Simulation summary

Calculations on the aqueous reaction H2O + H16OSi10 (SMILES O[SiH]1[SiH]2[SiH2][SiH]3[SiH2][SiH]([SiH2]2)[SiH2][SiH]1[SiH2]3) → H18O2Si10 (SMILES O[SiH](O)[SiH]1[SiH2][SiH]2[SiH2][SiH2][SiH2][SiH]([SiH2]2)[SiH2]1) (in pure water, 1 M undissociated molecules, continuum solvation only) with LC-ωPBE-D3(BJ)/SMD//B3LYP-D4 (remark: checked against only a few measurements) yield a Gibbs energy of reaction at 25 °C of -46.1 kJ/mol.

Calculations on the aqueous reaction CH3COOH + Si(OH)4 → Si(OH)3(OC(O)(CH3)) + H2O (undissociated molecules at 1 mol/L in pure water, no explicit solvent) with ωB97M-V/C-PCM//B3LYP-D4 (remark: checked against only a few measurements) yield a Gibbs energy of reaction at 25 °C of 23.3 kJ/mol.

With ωB97M-V/SMD//B3LYP-D4, we obtain for the aqueous reaction H2O + GeF3(GeH3) → GeH4 + GeF3(OH) (undissociated molecules at 1 mol/L in pure water, no explicit solvent) (remark: checked against only a few measurements) a Gibbs energy of reaction at 25 °C of 29.9 kJ/mol and an electronic energy of reaction of 48.5 kJ/mol.

With LC-ωPBE-D3(BJ)/SMD//B3LYP-D4, we obtain for the aqueous reaction S(O)2(OH)(OOH) + Si2H6 → H2SO4 + SiH3(OSiH3) (undissociated molecules at 1 mol/L in pure water, no explicit solvent) (remark: checked against only a few measurements) a Gibbs energy of reaction at 25 °C of -516.6 kJ/mol.

Calculations on the process H₂O + SiH₂(OH)(SbH₂) → SiH₂(OH)₂ + SbH₃ in the aqueous phase (in pure water, 1 M undissociated molecules, continuum solvation only) with ωB97M-V/C-PCM//B3LYP-D4 (remark: checked against only a few measurements) yield a Gibbs energy of reaction at 25 °C of -90.2 kJ/mol.

Calculations on the process H₂O + GeH(OH)(SiH₃)₂ → H₂ + Ge(OH)₂(SiH₃)₂ in the aqueous phase (in pure water, 1 M undissociated molecules, continuum solvation only) with ωB97M-V/C-PCM//B3LYP-D4 (remark: checked against only a few measurements) yield a Gibbs energy of reaction at 25 °C of -20.6 kJ/mol.

With DLPNO-CCSD(T)/CBS//B3LYP-D4 plus ωB97M-V/SMD solvation, we obtain for the process HF + Si(NH₂)(NHSiH₃)₃ → SiF(NHSiH₃)₃ + NH₃ in the aqueous phase (in pure water, 1 M undissociated molecules, continuum solvation only) (remark: checked against only a few measurements; the continuum hydrates HF too weakly) a Gibbs energy of reaction at 25 °C of -90.5 kJ/mol.

With r²SCAN-D4/SMD//B3LYP-D4, we obtain for the process SiF₃(OSiH₃) + H₂O₂ → SiF₃(OOH) + SiH₃(OH) in the aqueous phase (in pure water, 1 M undissociated molecules, continuum solvation only) (remark: checked against only a few measurements) a Gibbs energy of reaction at 25 °C of 39.1 kJ/mol.

Calculations on HCl(aq) + In(OH)₂(OGa(OH)₂(H₂O))(H₂O)(aq) → GaCl(OH)₂(H₂O)(aq) + In(OH)₃(H₂O)(aq) (in pure water, 1 M undissociated molecules, continuum solvation only) with PBE0-D3(BJ)/SMD//B3LYP-D4 (remark: checked against only a few measurements) yield a Gibbs energy of reaction at 25 °C of -31.3 kJ/mol.

With DLPNO-CCSD(T)/CBS//B3LYP-D4 plus ωB97M-V/SMD solvation, we obtain for the solution reaction H₂O + Sn(OH)₃(NHSn(OH)₃) → Sn(OH)₃(NH₂) + Sn(OH)₄ (solvent: water) (in pure water, 1 M undissociated molecules, continuum solvation only) (remark: checked against only a few measurements) a Gibbs energy of reaction at 25 °C of -15.2 kJ/mol.

With DLPNO-CCSD(T)/CBS//B3LYP-D4 plus ωB97M-V/SMD solvation, we obtain for the aqueous process yielding Si(OH)(OSiH₃)₂(OS(O)₂(OH)) + SiH₃(OH) from H₂SO₄ + Si(OH)(OSiH₃)₃ (in pure water, 1 M undissociated molecules, continuum solvation only) (remark: checked against only a few measurements) a Gibbs energy of reaction at 25 °C of 23.1 kJ/mol.

Calculations on the solution reaction HCl + Si(OH)₃(OGe(OH)₃) → Si(OH)₄ + GeCl(OH)₃ (solvent: water) (in pure water, 1 M undissociated molecules, continuum solvation only) with LC-ωPBE-D3(BJ)/SMD//B3LYP-D4 (remark: checked against only a few measurements) yield a Gibbs energy of reaction at 25 °C of -28.2 kJ/mol.

With ωB97M-V/C-PCM//B3LYP-D4, we obtain for the process Si(OH)₂(CH₃)(OSiH₃) + HF → SiF(OH)₂(CH₃) + SiH₃(OH) in the aqueous phase (in pure water, 1 M undissociated molecules, continuum solvation only) (remark: checked against only a few measurements) a Gibbs energy of reaction at 25 °C of -31.3 kJ/mol.

Calculations on the process H₂O₂ + SiH₂(SiH₃)₂ → H₂O + SiH(OH)(SiH₃)₂ in the aqueous phase (in pure water, 1 M undissociated molecules, continuum solvation only) with ωB97M-V/SMD//B3LYP-D4 (remark: checked against only a few measurements) yield a Gibbs energy of reaction at 25 °C of -398.8 kJ/mol and an electronic energy of reaction of -415.7 kJ/mol.

Calculations on the process H₂O + Ge(OH)₂(GeH₃)₂ → GeH₄ + Ge(OH)₃(GeH₃) in the aqueous phase (in pure water, 1 M undissociated molecules, continuum solvation only) with ωB97M-V/SMD//B3LYP-D4 (remark: checked against only a few measurements) yield a Gibbs energy of reaction at 25 °C of -26.6 kJ/mol and an electronic energy of reaction of -6.7 kJ/mol.

Calculations on the aqueous reaction Br2 + In(OH)2(PH2)(H2O) → PH2Br + InBr(OH)2(H2O) (undissociated molecules at 1 mol/L in pure water, no explicit solvent) with r²SCAN-D4/SMD//B3LYP-D4 (remark: checked against only a few measurements) yield a Gibbs energy of reaction at 25 °C of -193.4 kJ/mol.